r2SCAN run on hafnium zirconium nitride (HfZr4N5) (I4/m, no. 87) finished: E_form = -1.93 eV/atom
r2SCAN run on Ag14Sb12O37 (R-3, no. 148) finished: E_form = -1.07 eV/atom